DFT results

With Boltzmann equation in the hybrid HSE06, we obtain for cubic ordered ZnTe<sub>0.125</sub>Se<sub>0.875</sub> (space group F-43m) a ratio of the best direction's lattice thermal conductivity to the worst's at 300 K by the Boltzmann equation in HSE06 of 1.00, a lattice thermal conductivity in its worst direction at 300 K by the Boltzmann equation in HSE06 of 12.72 W/(m K), a mean width of the phonons, as a share of their frequency, at 300 K by the Boltzmann equation in HSE06 of 0.94 % and a mean lattice thermal conductivity in HSE06 at 300 K of 12.7 W/(m K).
With r²SCAN, we obtain for the (114) surface of GaAl3As4 (space group P-4m2) a surface energy of 0.82 J/m2.
With linear response in r2SCAN, we obtain for orthorhombic Pd<sub>4</sub>BH<sub>2</sub> (space group Cmmm) an electron-phonon coupling λ of 0.38.
Calculations on tetragonal Ba<sub>4</sub>Bi<sub>2</sub>Te (space group I-42d) with r2SCAN+rVV10 yield a net moment of 0.00 μB/atom.
With HSE06, we obtain for triclinic Al<sub>2</sub>TiO<sub>5</sub> (aluminum titanate) (space group P-1) an energy of formation of -3.15 eV/atom. Experimentally, Al2TiO5 (Cmcm) has a formation enthalpy of -2607 kJ/mol (298 K).
With HSE06, we obtain for AsPO4 (space group R3) a calculated band gap of 5.90 eV.
With r2SCAN+rVV10, we obtain for tetragonal Y<sub>5</sub>GeTe<sub>4</sub> (space group I4/m) a density of 6.03 g/cm³, an energy above competing phases of 13 meV/atom, a cohesive energy of 5.12 eV/atom and a states at Fermi level of 0.46 per eV per atom.
With GGA-PBEsol, we obtain for tetragonal HfTa<sub>3</sub>C<sub>2</sub>N<sub>2</sub> (space group P4/mmm) a net moment of 0.00 μB/atom.
With r²SCAN, we obtain for tetragonal DyCo2B2 (space group #139) an energy of formation of -0.54 eV/atom.
With r²SCAN, we obtain for monoclinic MnPo<sub>7</sub>O<sub>16</sub> (space group C2) a bulk modulus of 56 GPa.
Calculations on LaDy2BiThO4Te (space group P4mm) with HSE06 (remark: 4f moments left out) yield a net moment of 0.00 μB/atom.
With PBEsol, with HSE06's band energies, we obtain for Ga4TeSe3 (space group P3m1) (carriers: holes) an acoustic phonons' share of the holes' resistance, to the nearest 5% of 15 % and a holes' density-of-states mass on HSE06's bands of 0.62 mₑ.
Calculations on Mg2InGa4 (space group Imm2) with r²SCAN yield an energy of formation of -0.11 eV/atom.
With r²SCAN, we obtain for trigonal GaAlSi2As2 (space group P3m1) an electronic permittivity by r2SCAN of 10.58.
Calculations on Li2PtIn (space group F-43m) with r²SCAN yield an energy of formation of -0.63 eV/atom.
With r²SCAN, we obtain for trigonal LaSi<sub>3</sub>O<sub>2</sub> (space group P-3m1) an energy of formation of -1.93 eV/atom.